According to r²SCAN, Hf3Ti4N7 (space group C2/m) has a cell volume per atom of 10.5 Å³ per atom.
At the PBE level, AlNbTiC (space group No. 164) (-1.5% isotropic strain within the (0001) plane) shows a cell volume per atom of 14.0 Å³ per atom.
At the PBEsol level, Sr4RhSbO8 (space group C2/m) (+1.5% uniaxial strain along [010]) shows a cell volume per atom of 14.2 Å³ per atom.
According to PBEsol, Fe2AlO4 (space group Imma) (remark: not the ground state; doubtful: the run may have ended in a false, metastable or unconverged electronic or spin state) has a cell volume per atom of 10.1 Å³ per atom.